DFT results

compound  symmetry  system  functional  remark  result
tetragonal KAg2SbS4  I-42m  n-type conduction  r²SCAN + SOC  The undoped crystal's own electrons and holes change the coefficient by 10 μV/K or more up to 10¹⁸ per cm³ at 900 K, and the second set's often at heavier doping and lower temperature too. Those values hang on the gap, and on giving electrons and holes the same relaxation time. r2SCAN usually makes a gap too narrow. HSE06 gives these bands a gap of 1.28 eV  Seebeck coefficient at 900 K and a carrier concentration of 1e+18 cm⁻³ -306 μV/K; Seebeck coefficient at 900 K and a carrier concentration of 1e+19 cm⁻³ -279 μV/K; Seebeck coefficient at 900 K and a carrier concentration of 1e+20 cm⁻³ -120 μV/K
MgBeO2  Pna21  at 300 K  r2SCAN meta-GGA  -  lattice thermal conductivity κ_L in the a direction 21 W/(m K); κ_ph ∥ b 24 W/(m K); κ_ph ∥ c 26 W/(m K)
ZnNiP2O7  P-1  at 600 K  r²SCAN+U  -  phonon thermal conductivity 2.3 W/(m K); isotopically pure lattice thermal conductivity 2.3 W/(m K); lattice thermal conductivity κ_L for 100 nm grains 1.9 W/(m K); lattice heat diffusivity 0.67 mm²/s; volumetric heat capacity at constant volume 3.37 MJ/(m³ K); mode-heat-capacity-weighted average anharmonic linewidth as a percentage of frequency 4.6
trigonal CoRe2O8  P-3m1  -  r²SCAN+U+rVV10  has imaginary modes  most negative vibrational frequency of the lattice -35 cm-1; phonon cut-off frequency ν_max 1040 cm-1